[r²SCAN+D3(BJ)] trigonal SeTaTe3Zr (No. 156), -0.5% equibiaxial strain in (0001): ε⊥ (normal to the (0001) plane) = 0.256 %
[hybrid DFT (HSE06)] monoclinic MoNb3W4 (No. 8), +1.5% equibiaxial strain in (001): atomic volume = 16.6 A^3/atom
[DFT (r2SCAN)] cubic CaCu4In (No. 216), -0.75% strain applied along the [001] axis: lowest optical phonon frequency at Γ (imaginary shown as negative) = 104.6 1/cm
[MACE-MPA-0 (machine-learned potential)] orthorhombic AlGaLaZn2 (No. 44): bulk modulus B = 71 GPa
[hybrid DFT (HSE06)] monoclinic ordered Cs0.75Rb1.25Se (No. 6): atomic volume = 42.4 A^3/atom
[PET-MAD-S 1.6 (machine-learned potential)] orthorhombic ordered Sc0.25Ga0.5Al0.25N (No. 65), +2% equibiaxial strain in (010): elastic strain energy = 9.246 meV/atom, mean in-plane stress σ∥ (positive = tensile) = 7.444 GPa
[r²SCAN+rVV10] Ta3Co3Rh2 (Amm2): calculated E_gap = 0.00 eV
[SevenNet-0+D3(BJ) (machine-learned potential)] LuScS2F2 (Imma): bulk modulus B = 120 GPa